Calculated properties

Crystal & Space group & measured & Functional & Remark & Formation energy [eV/atom] \\
\hline
tetragonal Pb2SSe & P4/mmm & - & LDA & - & -0.6 \\
orthorhombic NaH2PO4 (sodium dihydrogen phosphate) & Fdd2 & NaH2PO4 (P21/c): formation enthalpy = -1543.9 kJ/mol (298 K) & HSE06 & - & -1.9 \\
monoclinic SrMg5Pb2O & Cm & - & GGA-PBEsol & - & -0.6 \\
hexagonal BaPt2Ge & P63/mmc & - & HSE06 & - & -0.8 \\
tetragonal Zr4WGe3 & I4/mcm & - & LDA+SOC & doubtful: it includes the strain energy of another functional's geometry & -0.7 \\
CoPtPdSi3 & P4mm & - & LAK & doubtful: it includes the strain energy of another functional's geometry & 0.0 \\
C14H24Si2 & C2/m & - & r2SCAN+D3(BJ) & doubtful: the cell isn't fully relaxed & -0.1 \\
Ag3AuSe6 & P-1 & - & GGA-PBEsol & doubtful & 0.0 \\